Computed values

RPBE on r2SCAN geometries predicts that the recoil ejection of Cl from the surface of aminated monoclinic HfO2(001), with 3.8 bridging NH2 and 3.8 bridging OH per nm², then modified (added HCl: 1.9 per nm²) (kick along the outward normal to the Cl atom, which has 2 Cl-Hf bonds to the surface and lies 0.96 Å below the highest atom, 1.06 nm² cell at 0 K) (remark: not checked against measurements) has a frozen-geometry removal energy E$_{rem}$ of neutral Cl of 4.88 eV.